r2SCAN+rVV10 gives an isolated carbon adatom on the clean (0001) face of alpha-phase Al2O3 an adatom–O bond length (shortest) at the most stable site of 1.43 Å, an adatom height at the lowest-energy site, relative to the outermost atom of the clean surface of 1.34 Å, a q_Bader at the most stable adsorption site of -0.18 e and an abs(ms) of the adatom from Hirshfeld partitioning, lowest-energy adsorption site of 0.01 Bohr magnetons. r2SCAN+rVV10 predicts that a single Pt atom adsorbed on TiN(111) with a complete O overlayer at the bulk-continuation N sites (remark: an idealized termination) has a nearest-neighbor O distance at the saddle point of the minimum-barrier hop of 1.91 Å, a transition-state height above the clean surface's topmost atom, for the lowest-barrier hop of 1.54 Å, a QTAIM (Bader) charge at the saddle point of the lowest-barrier hop of 0.18 e and a magnitude of the adatom's Hirshfeld magnetic moment (spin only) at the easiest hop's transition state of 0.00 Bohr magnetons.